Calculated properties

Q: What does SCAN give for Cd substituting for Al in alpha-AlF3 in R-3c (1 in 8)?
A: The net spin magnetic moment per cell is 1 μB and the largest atomic spin magnetic moment is 0.188 μB.

Q: What does DFT (PBE) give for a (010) film of GaAl2N3 (about 14 Å thick ({110} on the underlying cubic axes), with Y for the outermost Al)?
A: The IP is 2.88 eV.

Q: What does r2SCAN meta-GGA give for the (001) surface plane of CuSr2O3 in No. 71 (film thickness 6.3 Å) (remark: doubtful)?
A: The electronic density of states near the Fermi level (within about 0.2 eV) is 0.111 states/eV per atom.

Q: What does r2SCAN+rVV10 give for ordered WSe1.75Te0.25 in No. 156?
A: The calculated largest eigenvalue gap in the neighborhood of the Fermi level is 0.881 eV and the calculated energy of the lowest unoccupied state relative to the highest occupied state is 0.881 eV.